Calculated properties

Within DFT (PBEsol), ordered Cd₀.₂₅Zn₀.₆₂₅Hg₀.₁₂₅S₀.₂₅Te₀.₇₅ [Amm2] is found to have an energy relative to the composition-weighted average of CdHg₃STe₃ and CdZn₃STe₃ in their Pmm2 forms of 2.380 meV per atom.